Simulation summary

Within vdW-DF3-opt1, KHI2 (I4/mcm) (+3% biaxial strain in the (001) plane) (remark: without LO-TO splitting) is found to have a highest zone-center phonon frequency of 800 cm-1.

Within PET-MAD-S 1.6 (machine-learned potential), intermetallic CaScZn4 (Pmmm) (biaxial ε_∥ = +2%, (001) plane) (remark: without LO-TO splitting) is found to have a highest zone-center phonon frequency of 218 cm-1.

Within DFT (PBEsol), the lead tin sulfide Pb3SnS4 (R-3m) (biaxial ε_∥ = -1.2%, (0001) plane) (remark: without LO-TO splitting) is found to have a highest zone-center phonon frequency of 237 cm-1.

C16 Zr2Ni (I4/mcm) (+2.25% uniaxial strain along [110], other dimensions held) was studied in EAM (force field) (remark: without LO-TO splitting), where its highest zone-center phonon frequency equals 254 cm-1.

the lanthanum gold sulfide La3AuS6 (P-1) (biaxial ε_∥ = -1.2%, (001) plane) was studied in DFT (PBEsol) (remark: without LO-TO splitting), where its highest zone-center phonon frequency equals 347 cm-1.

Within SG4, Ba2Al4Si3Sn (P-4m2) (remark: without LO-TO splitting) is found to have a highest zone-center phonon frequency of 354 cm-1.

Within DFT (PBEsol), TaNb5C3 (R3) (remark: without LO-TO splitting) is found to have a highest zone-center phonon frequency of 657 cm-1.

NaAlSnTeSe3 (P1) (pressurized to 4 GPa) was studied in r2SCAN meta-GGA (remark: without LO-TO splitting), where its highest zone-center phonon frequency equals 399 cm-1.

Within r2SCAN meta-GGA, Ca4BiSe2I (I4/mmm) (on the lattice of Ca4BiTe2I) (remark: without LO-TO splitting) is found to have a highest zone-center phonon frequency of 183 cm-1.

Within PET-OMat-S (machine-learned potential), the yttrium copper sulfide YCuS2 (P2/m) (remark: without LO-TO splitting) is found to have a highest zone-center phonon frequency of 323 cm-1.

BeCd2Zn2Te5 (R3m) was studied in PET-OMat-S (machine-learned potential) (remark: without LO-TO splitting), where its highest zone-center phonon frequency equals 462 cm-1.

the tin telluride SnTe (R-3m) (biaxial ε_∥ = +1.5%, (0001) plane) was studied in rVV10 (remark: without LO-TO splitting), where its highest zone-center phonon frequency equals 150 cm-1.

wolframite-type ScTaO4 (-3% [010] uniaxial strain, lateral dimensions fixed) was studied in r2SCAN meta-GGA (remark: without LO-TO splitting), where its highest zone-center phonon frequency equals 853 cm-1.

Within HSE06 hybrid DFT, Ag2Ga2SSe3 (C2) (+1.6% biaxial strain in the (001) plane) (remark: without LO-TO splitting) is found to have a highest zone-center phonon frequency of 330 cm-1.

the indium gallium aluminum phosphide In2GaAlP4 (P-4m2) was studied in PET-OMAD-S (machine-learned potential) (remark: without LO-TO splitting), where its highest zone-center phonon frequency equals 420 cm-1.

Within r2SCAN meta-GGA, ordered NiAl0.5Ga0.5 (P4/mmm) (remark: without LO-TO splitting) is found to have a highest zone-center phonon frequency of 328 cm-1.